Computed values

| compound | symmetry | case | theory | calculated min. direct gap [eV] |
|---|---|---|---|---|
| KLaTi2O6 | Amm2 | - | r2SCANh | 3.348 |
| Li3AuI4 | Amm2 | on the lattice of Li3AgI4 | DSH | 4.052 |